Simulation summary

r²SCAN+rVV10 run on Nb adatom on Pt(100) (remark: this method missed its lab check on metal adatoms; the adatom is metastable, as it's lower once it enters or rearranges the surface) finished: adsorption energy from the free atom (negative if bound) = -8.383 eV
HISS run on α-quartz SiO2, C at the O position adjacent to an interstitial Cu atom, net spin 1 μB at charge 0 and 0 μB at charge -1, in a metastable form at charge -1 (remark: such values missed their lab check) finished: relaxation energy (charge 0, from the geometry of charge -1) = 1.08 eV, Huang Rhys factor (charge 0, from the geometry of charge -1) = 22, effective phonon energy (charge 0, along the 0/-1 configuration coordinate) = 38 meV, relaxation energy (charge -1, from the geometry of charge 0) = 1.05 eV, Huang Rhys factor (charge -1, from the geometry of charge 0) = 22, effective phonon energy (charge -1, along the 0/-1 configuration coordinate) = 37 meV
PBEsol on r²SCAN+rVV10 geometries run on isolated slab with 6 metal-atom layers built from bulk P21/c Hf0.5Zr0.5O2 in the (-111) orientation, Hf and Zr in alternate planes, bare, doped with 1 Zn for Hf and 1 O vacancy per 44 Å² cell, dopants in the middle layers (remark: not checked against measurements) finished: solution energy (taking up wurtzite ZnO and giving off monoclinic HfO2) = 2.101 eV per Zn, magnitude of the change on doping in the vacuum-level step = 0.46 eV
optB88-vdW on rev-vdW-DF2 geometries run on adsorbate-free Ni(111) surface, ordered monolayer of the thiol C11H24OS (R-SH → RS* + ½ H2, R = 11-hydroxyundecyl), 3.85 molecules per nm², 1 per cell (remark: this kind of calculation missed its lab check; such changes were mostly too negative; noisy by about 0.05 eV) finished: change in work function on coating = -1.51 eV
B3LYP-D4/C-PCM run on first transition state in the aqueous cleavage of the Si-O bond of Si(OSiH3)2(OH)-OH (a cluster model of SiO2) by HO2⁻ (keeping its O-O bond), 3 further explicit waters, etchant at 1 mol/L, associative path; at this point: Si-O forms finished: Si-O distance (bond to the leaving group) = 1.628 Å, magnitude of the imaginary frequency = 116 cm-1, Si-O distance (forming bond) = 2.476 Å, angle between the forming bond and the bond to the leaving group = 83 degrees
DFT (LDA) run on (Sr, Hf)-codoped w-GaN with Sr on 12.5% and Hf on 12.5% of cation sites, stress-free, one quasi-random Ga36Sr6Hf6N48 cell, uniform polarization reversal through the layered hexagonal structure (remark: not checked against measurements) finished: switching barrier = 312.1 meV per formula unit, energy of the reversed state relative to the start, with the dopants left in place = -5.5 meV per formula unit, spontaneous polarization (half the charge switched along c) = 120.6 μC/cm²
DFT (r2SCAN) run on Sc-substituted GaN (P63mc, Ga-site dopant fraction 6.25%, dopant concentration 2.7×10²¹ cm⁻³), periodic array of neutral dopants, at the undoped r2SCAN lattice, no spin-orbit coupling (remark: the same calculation in HSE06 missed its lab check) finished: calculated change in the band gap on doping (between the host-like band edges) = 0.205 eV
RPBE//rev-vdW-DF2 run on SiHCl3* dissociation to SiHCl2* + Cl* on the (111) face of Si-terminated CoSi2 carrying 1.3 ⁱPr-amd per nm², 1.49 nm² cell, iPr-amd: N,N'-diisopropylacetamidinate (remark: the reactant is unbound in this method, so this means little) finished: activation barrier from the adsorbed reactant = 2.12 eV
ωB97M-V/SMD//B3LYP-D4 with 12 explicit outer waters run on aqueous [Au(NH2OH)2]⁺, linear, singlet, ligand bound by 2 amine N, protonated at O on N ×2; ligand, in any protonation state: hydroxylamine finished: total intrinsic atomic orbital charge on the outer waters = 0.27 e
r²SCAN+rVV10 run on (Sr, Ti)-codoped w-GaN with Sr on 4.17% and Ti on 4.17% of cation sites, stress-free, one quasi-random Ga44Sr2Ti2N48 cell, lowest unconstrained path found for polarization reversal in 48 formula units finished: volume per cation site (at the transition state) = 23.84 Å³, c/a ratio (at the transition state) = 1.640, calculated band gap (at the transition state) = 1.8 eV
r²SCAN + T-matrix and Boltzmann transport run on InAs, W at the In position, charge +1, 2 unpaired electrons, no free-carrier scattering, 1e20 defects/cm³ (remark: this method missed its lab check on dopants that give free carriers; leaves out scattering by the defect's spin or reorientation; the host's gap nearly or wholly closes in this functional) finished: lattice thermal conductivity at 300 K (with only the defect's mass change) = 18.8 W/(m K)
rev-vdW-DF2 run on reaction HfF4(g) + 4 SiH2Cl2(g) → HfSi2(s) + 2 SiF2(g) + 8 HCl(g) (remark: this method missed its lab check, putting depositions too far uphill) finished: electronic reaction energy = 8.44 eV, reaction free energy with each gas at 1 bar (200 °C) = 5.19 eV, reaction free energy with each gas at 1 bar (300 °C) = 4.56 eV, reaction free energy with each gas at 1 bar (400 °C) = 3.93 eV
PBEsol on HSE06 geometries run on monoclinic ZrO2, Ti at the Zr position adjacent to an interstitial F atom, charge -2, spin 1/2, about C1 symmetry, nucleus: Zr with 7 O at 2.08 to 2.25 Å, 3.39 Å from the atom with the most spin (remark: hardly checked against measurements for such a metal; the isotropic part is numerically unsure by about 3 MHz; the isotropic part lacks core polarization) finished: isotropic ⁹¹Zr hyperfine coupling a = -5.91 MHz
LAK on r²SCAN geometries run on amorphous In-Ga mixed oxide with a molar In-to-Ga ratio of 2:1, O atom (bonded to 3 In at 2.11 to 2.18 Å), defect-free, quenched sample 7 (remark: such values missed their lab check; a learned potential made the glass) finished: quadrupole coupling C_Q of ¹⁷O = 5.53 MHz
harmonic transition-state theory on r²SCAN+rVV10//rev-vdW-DF2 run on decomposition of surface-bound Ir(CH2CHCH2)3 to surface-bound Ir(CH2CHCH2)2(CH2CHCH) and H on Ir(111) with 1.9 coadsorbed CH2CHCH2 per nm², 1.61 nm² cell (remark: the same calculation in rev-vdW-DF2 missed its lab check on clean surfaces' barriers; may be too fast, as any rise to the separated fragments isn't counted) finished: log10 of the forward rate constant in s⁻¹ (200 °C) = 5.9, log10 of the forward rate constant in s⁻¹ (300 °C) = 7.3, log10 of the forward rate constant in s⁻¹ (400 °C) = 8.3
r²SCAN+rVV10 run on free-standing TiO2 in the rutile structure (P42/mnm, (110) slab, thickness = 6 cation layers), 2×1 cell, bare, doped with 2 N for O and 1 O vacancy per 38 Å² cell, dopants in the outermost cation layer (remark: not checked against measurements) finished: solution energy (taking up NH3 and giving off H2O) = 2.501 eV per N, change on doping in the vacuum-level step (face near the dopants minus far face) = -0.80 eV
TASK run on O vacancy decorated with 2 H atoms near the (001) interface of monoclinic HfO2 on amorphous SiO2, 2.5 Å into the monoclinic HfO2 from interface 1 (remark: one site in one model; the passivant doesn't stay bonded at the defect; its depth differs with its charge; the same calculation in HSE06 missed its lab check) finished: transition level above valence band of monoclinic HfO2 (+4/+2) = 1.57 eV
HISS + one-dimensional multiphonon theory with HSE06 coupling run on ordered Hf0.5Zr0.5O2 (Pc, monoclinic), oxygen divacancy, on the O site with 2 Hf + 1 Zr neighbours at a mean 2.11 Å and the O site with 2 Hf + 2 Zr neighbours at a mean 2.19 Å, net spin 0 μB at charge -2 and 1 μB at charge -3 (remark: one charge is never the lowest (negative U); the carrier changes its orbital on the way; such values missed their lab check badly, and real capture can be far faster) finished: direct multiphonon capture cross-section at 300 K (electron capture at charge -2) = 1.4e-18 cm²
r²SCAN-D4//ωB97X-D3(BJ) run on the reactant complex of the gas-phase protolysis MoO2(CH3O)Cl + CH3OH → MoO2(CH3O)2 + HCl, singlet (remark: not checked against measurements) finished: enthalpy at 298 K relative to the separated reactants = -48.0 kJ/mol
r²SCAN with a full core hole run on amorphous indium gallium zinc oxide with an atomic ratio of In:Ga:Zn = 1:1:2, O atom (neighbours Ga at 1.82 Å (which has 4 O), Ga at 1.86 Å (4 O), Zn at 1.98 Å (4 O)), defect-free, quenched sample 8, 1 eV broadening, energy scale calibrated to ZnO's measured peak (remark: not checked against measurements; a learned potential made the glass) finished: peak cross-section of the O K-edge absorption (the only peak) = 1.28 Mb
hybrid DFT (HSE06) run on Dy2O3 (Ia-3), interstitial Ru (remark: a lower state may be missing; this method missed its lab check on levels) finished: emission width at 300 K (hole capture at charge +1) = 0.76 eV
DFT (r2SCAN) run on amorphous indium gallium zinc oxide with an atomic ratio of In:Ga:Zn = 1:3:2, Ga atom (bonded to 4 O; 3.61 Å from the defect) at an O vacancy (charge 0; the missing O was bonded to 1 In, 1 Ga and 2 Zn; nearest metals In at 1.5 Å, Zn at 1.8 Å, Ga at 2.0 Å, Zn at 2.5 Å and Ga at 3.6 Å) (remark: such values missed their lab check; a learned potential made the glass) finished: quadrupole coupling C_Q of ⁷¹Ga = -15.1 MHz, field-gradient asymmetry η = 0.61
DD-PBE0 on HSE06 geometries run on GaAs, Ta at the Ga position, charge +1, spin 1/2, about D2d symmetry, nucleus: Ga with 4 As at 2.45 Å, 8.02 Å from the atom with the most spin, mean of 8 alike finished: net spin on the atom (in its Voronoi cell) = 0.001 electrons
DFT (r2SCAN) run on amorphous In-Zn mixed oxide with a molar In-to-Zn ratio of 1:5, O atom (bonded to 4 Zn; 3.14 Å from the defect) at an O vacancy holding two H (charge 0; as two H on metals; the missing O was bonded to 4 Zn; nearest metals Zn at 1.9 Å, Zn at 1.9 Å, Zn at 2.3 Å, Zn at 2.4 Å and Zn at 3.1 Å) (remark: not checked against measurements; a learned potential made the glass; with the core hole its sign may differ) finished: initial-state O 1s binding-energy shift (relative to its element's mean in the defect-free film) = 0.21 eV, initial-state O 1s binding-energy shift (relative to the same atom without the defect) = 0.14 eV
HISS run on regular Si-Si bond near the SiO2/Si0.75Ge0.25(001) interface with Si0.75Ge0.25 strained to Si, 1.5 Å into the Si0.75Ge0.25 from interface 1 (remark: one site in one model; one charge is only metastable; the same calculation in HSE06 missed its lab check) finished: transition level above valence band of Si0.75Ge0.25 (+2/0) = -0.78 eV
PBEsol at r²SCAN's lattice run on beta-Ga2O3, Al at the Ga position adjacent to the O self-interstitial, charge 0, at a 6-fold site of Ga and a 3-fold site of O, C1 symmetry finished: bond length O-O (at the defect, 80-site cell, one k-point) = 1.451 Å, mean distance from Al to 4 O neighbours (for the defect's Al, 80-site cell, one k-point) = 1.884 Å
HSE06 ΔSCF on r²SCAN+rVV10 geometries run on bare, unpassivated (10-10) GaN, Mo atom (bonded to 6 C, and to Ga of the surface) of intact adsorbed Mo(CO)6, coverage 1.01 per nm² (remark: not checked against measurements; less sure for a transition metal in a compound) finished: core-level Mo 3d5/2 binding-energy shift (relative to Mo bonded to 6 C in gaseous hexacarbonylmolybdenum) = -0.79 eV
r²SCAN+rVV10 run on S-adsorbed Si(100) (θ = 10.2 S/nm², clean starting surface: p(2×2), buckled dimers), 1.18 nm² cell (remark: a rebuilt layer, which a real surface needn't reach; this method missed its lab check on level shifts) finished: shift of the vacuum level from the unmodified surface (against the potential deep in the slab) = 0.72 eV
harmonic transition-state theory on RPBE//rev-vdW-DF2 run on the reaction Ru(EtCp)(dmpd)* → Ru(CH3C(CH)CHC(CH2)CH3)(EtCp)* + H* on Ru(10-15) precovered with 5.9 O per nm², 1.69 nm² cell, dmpd: 2,4-dimethylpentadienyl (remark: the layer rearranges into a higher form than its reference, and a lower one may exist; the search may have missed a lower arrangement of the layer; may be too fast, as any rise to the separated fragments isn't counted) finished: log10 of the forward rate constant in s⁻¹ (200 °C) = 8.7, log10 of the forward rate constant in s⁻¹ (300 °C) = 9.5, log10 of the forward rate constant in s⁻¹ (400 °C) = 10.1, log10 of the reaction probability per collision from the gas (300 °C, if the layer doesn't block it) = -6.2
RPBE//rev-vdW-DF2 run on SiHCl3 adsorbed on Si-terminated NbSi2(10-12) precovered with 3.9 CH3O per nm², 1.53 nm² cell (remark: the same calculation in rev-vdW-DF2 missed its lab check on clean surfaces; it may split as it lands) finished: adsorption energy (negative if bound) = 0.30 eV
LAK on r²SCAN geometries run on Si3Ge (P-4m2) with a substitutional N concentration of 3.8×10²⁰/cm³ (1.04% of Si lattice sites), ordered alloy, periodic array of neutral dopants, site beside 4 Si, at the undoped r2SCAN lattice, site symmetry m, no spin-orbit coupling (remark: not checked against measurements; another form is close in energy, and other methods may prefer it) finished: magnetic moment per dopant = 1 μB, magnetic moment on N = 0.06 μB, magnetic moment on N's neighbors = 0.26 μB
r²SCAN + T-matrix and Boltzmann transport run on ZnSe, C at the Zn position, neutral (remark: this method missed its lab check) finished: threshold defect concentration (lowering the lattice thermal conductivity at 300 K by 10%) = 8.8e+18 cm⁻³, threshold defect concentration (lowering the lattice thermal conductivity at 300 K by 50%) = 1.4e+20 cm⁻³